Formula  System  Method  Remark  Quadrupole coupling C_Q of ¹¹⁵In [MHz]
amorphous-phase InGaZnO$_4$  In atom (bonded to 5 O and 1 H; to 5 O without the defect; 1.93 Å from the defect) at interstitial H (charge -1; as H on metal; nearest metals Zn at 1.6 Å, In at 1.9 Å, Zn at 2.6 Å, Ga at 3.0 Å and In at 3.3 Å)  LAK on r2SCAN geometries  such values missed their lab check, which had only other elements; a learned potential made the glass; usually not the lowest form at this charge  -118